Formula, Space group, Case, observed, Functional, Remark, Result
zinc monosulfide (ZnS), "Pm-3m, #221", -, "ZnS (α (hexagonal), P63mc): density = 4.09 g/cm³ (theoretical density)", DFT (r2SCAN), -, volumetric mass density 5.052 g cm⁻³; average nearest-neighbour interatomic distance 2.750 angstrom; unit-cell edge length a 3.176 angstrom; mean bond length between the Zn site and its 8 nearest neighbours 2.750 angstrom
NbMo11, "Immm, #71", -, -, MACE-MPA-0 (machine-learned potential), -, lowest Γ-point phonon frequency excluding acoustic modes (imaginary reported as negative) 138.7 1/cm
Fe4Co4PtNi, Amm2, at 5 GPa, -, v2-sregTM, -, magnetic moment per atom 1.80 Bohr magnetons per atom
In4AlP4Sb, "Imm2, #44", -, -, GFN1-xTB (tight binding), -, volume per atom 26.4 Å³/atom
Ca2MgAg4Zn3, "P-4m2, #115", -, -, PBEsol+D3(BJ), -, calculated Eg 0.00 eV
SrMoS3, "Pm-3m, #221", -, -, DFT (r2SCAN), -, volume per atom 21.5 Å³/atom
Co4N, Pm-3m, -, -, revTPSS, -, calculated Eg 0.00 eV
SrInAgSSe2, Cmcm, -, -, hybrid DFT (HSE06), -, calculated minimum direct energy gap 1.247 eV
AgAuZnSiS4, "I-4, #82", +2% biaxial strain in the (001) plane, -, hybrid DFT (HSE06), -, volume per atom 21.1 Å³/atom
PdPt3Ge8, "Pm-3m, #221", -, -, DFT-PBEsol, -, formation energy from the elements -0.32 eV per atom
K2SnCl4I2, "I4/mmm, #139", -, -, hybrid DFT (HSE06), -, calculated minimum direct energy gap 2.451 eV; median photon energy of the optical transitions 8.928 eV
Mn3Pt4Ni4, "Immm, #71", -, -, DFT-PBEsol, not the ground state, N(E) within ~0.4 eV of EF 1.341 states/eV per atom; spin polarisation of the electronic states near the Fermi level 12.72 %; maximum site-projected spin moment 3.167 Bohr magnetons